First-principles data

Q: What does HSE06 hybrid DFT give for NTi₃Zn [No. 221]?
A: The mean atomic volume is 13.5 A^3/atom.

Task: estimate the DFT (PBEsol) result for MnSi₂ [No. 225].
Answer: mean atomic volume 13.4 A^3/atom

Q: What does r2SCAN meta-GGA give for TiTaP [Pmmn]?
A: The DOS near EF (about ±0.2 eV) is 0.495 states/eV per atom.

Task: estimate the DFT (PBEsol) result for Ag₃BaGa [No. 107].
Answer: mean atomic volume 23.2 A^3/atom